compound; space group; theory; heat capacity per unit mass at constant volume and 298 K [kJ/(kg K)]
BaCa2PSb; P4mm; r2SCAN+rVV10; 0.319
MgPRb; P4/nmm; r2SCAN+rVV10; 0.492
CSeY2; R3m; r2SCAN; 0.333
CaMo2O8Y; I-4; r2SCAN+U; 0.505
CaCuO2; Cmmm; r2SCAN; 0.609
Ag3CrF6; R-3c; r2SCAN+U; 0.452
ordered Mg0.875Cd0.0625Zn0.0625O; P4/mmm; r2SCAN; 0.783
Sr3SbBO3; P63/mmc; r2SCAN; 0.355
LaMnF5; C2/c; r2SCAN+U; 0.540
CrK3O4; Fmm2; r2SCAN+U; 0.703
CdInSbTe; R3m; r2SCAN+rVV10; 0.203
S2Te; C2; r2SCAN+rVV10; 0.359
KLaPdO3; C2/m; r2SCAN; 0.387
Ba3MgTa2O9; P-3m1; r2SCAN; 0.321
AgAuF6; P312; r2SCAN; 0.409
CdCu2S2SiTe2; C2; r2SCAN; 0.314
NaClO4·H2O; C2/c; r2SCAN; 0.988
CaO4V2; C2221; r2SCAN+U; 0.647
Cl5CoCs3; I4/mcm; r2SCAN+U+rVV10; 0.340
CuInLa2S5; Cmc21; r2SCAN; 0.340
Cs2Se3; Cmc21; r2SCAN+rVV10; 0.242
AlB4BiGa2O12; C2; r2SCAN; 0.504
Cr2O6SnSr; R3; r2SCAN+U; 0.465
LiZnN; F-43m; r2SCAN; 0.658
AuFO; R-3; r2SCAN; 0.252
CaF4Mg; C2/c; r2SCAN; 0.895
F4Mn; P21/c; r2SCAN+U+rVV10; 0.733
O3PdSe; Pnma; r2SCAN; 0.407
Br8K6Mg; Fm-3m; r2SCAN+rVV10; 0.406
NaBr·2H2O; P21/c; r2SCAN+rVV10; 0.897
Ni3O4; Cmmm; r2SCAN+U; 0.530
P2S6V; P1; r2SCAN+rVV10; 0.618